DFT results

compound  symmetry  case  method  remark  result
Ru2NiCu  P4/mmm  neutral Cu vacancy, 36-atom cell  r²SCAN  -  density of states within about 0.4 eV of the Fermi level 1.181 states/eV per atom
PbHg4Se5  Imm2  (100) surface plane, 4.4-Å-thick slab  HISS  -  electron affinity 3.67 eV
MgAg2SiTe4  I-42m  -  PET-MAD-S 1.6+D3(BJ) (machine-learned potential)  -  elastic constant C44 21.33 GPa; Poisson's ratio (Hill average) 0.365; longitudinal speed of sound in a polycrystal 3.507 km/s; transverse speed of sound in a polycrystal 1.616 km/s; elastic Debye temperature 173.2 K
La2Pd5Pt7Sb2  Fmm2  -  r²SCAN  -  volume 17.6 Å³ per atom
Hf5ZrC3N3  P3m1  -  r²SCAN  -  density of states within about 0.4 eV of the Fermi level 0.210 states/eV per atom
TiAuAl  P-6m2  (11-20) surface plane, 4.3-Å-thick slab  HSE  -  work function 4.57 eV
VNiGe  P21/m  (110) surface plane, 11.3-Å-thick slab  GGA-PBEsol  -  work function 4.18 eV
PtAg  Pmmn  (010) surface plane, 4.7-Å-thick slab  GGA-PBEsol  -  work function 5.36 eV
In3AlN2P2  Cm  -  TM  -  density of states within about 0.4 eV of the Fermi level 0.076 states/eV per atom
L12 FePd3  -  Rh substitutional on Pd (Rh_{Pd}), 1 in every 24 substituted  HSE03  doubtful  net spin moment of the cell 38.03 μB
TaCu2  P6/mmm  Hf substitutional on Ta (Hf_{Ta}), 1 in every 12 substituted  r²SCAN  -  lattice constant a 4.245 Å; lattice constant c 2.605 Å; mean distance from the doped site to its 14 nearest neighbours 2.774 Å; change in volume per atom 0.669 %
CsVI3  P63/mmc  neutral V interstitial, 30-atom cell, from the pure elements  HSE  not the ground state  defect formation energy 3.10 eV
Al4Hf2ZrC6  R-3m  Sn substitutional on Al (Sn_{Al}) (site 1 of 2), 1 in every 16 substituted  SCAN+rVV10  -  density of states within about 0.4 eV of the Fermi level 0.115 states/eV per atom
MnCo2Ga3  P4/mmm  (110) surface plane, 5.9-Å-thick slab  GGA-PBEsol  -  net moment 0.62 μB per atom
Ga6N5As  Cm  neutral interstitial O (O_{i}), 24-atom supercell  PBEsol+D3(BJ)  -  density of states within about 0.4 eV of the Fermi level 0.034 states/eV per atom
BaMgBi2  P4/nmm  -  r²SCAN  doubtful: it includes the strain energy of another functional's geometry  energy of formation -0.78 eV per atom
HfAgGe2  P4/nmm  -  r²SCAN  -  volume 17.7 Å³ per atom
wurtzstannite Cu2MnGeS4  -  neutral interstitial H (H_{i}), 32-atom supercell  r²SCAN  -  net spin moment of the cell 19 μB; largest spin moment on one atom 4.319 μB
Cs3KAg2Sb2  Pm  -  r²SCAN  -  lattice constant a 6.767 Å; lattice constant b 6.659 Å; lattice constant c 7.519 Å
Zr2Pt2Se7Te  P3m1  Ta substitutional on Zr (Ta_{Zr}) (site 1 of 2), 1 in every 6 substituted  HSE06+D3(BJ)  doubtful: it includes the strain energy of another functional's geometry  substitution energy 2.58 eV
MgCo  Fd-3m  neutral Co antisite on the Mg site (Co_{Mg}), Co-rich limit, 24-atom supercell  PET-OMat-S (machine-learned potential)  -  defect formation energy 0.64 eV
Zr4Co  Ibam  -  r²SCAN  -  energy of formation -0.06 eV per atom
BaBOF3  P21/c  Si substitutional on B (Si_{B}), 1 in every 8 substituted  DD-RSH-CAM  -  calculated gap between filled and empty levels 5.197 eV; net spin moment of the cell 1 μB; largest spin moment on one atom 0.115 μB
MoCo3Al2  P4/mmm  (101) surface, 13.1 Å film  GGA-PBEsol  -  surface energy 3.06 J/m²